First-principles data

r2SCAN+rVV10 gives a surface Ni atom (bonded to 9 Ni, and to N of the adsorbate; 0.1 Å above the adsorbate-free surface's top heavy atom; one of 4 alike) beside the adsorbed product of the step N2H4 → NH2* + NH2* (N2H4 dissociates at its N-N bond) on bare Ni(111) (coverage 1.20 per nm²) (remark: the product may have lower forms) a lower end of the Ni–Ni bond-length range of 2.44 angstrom, a maximum Ni–Ni bond length of 2.53 angstrom and a Ni(surface)-N(adsorbate) bond distance of 1.93 angstrom.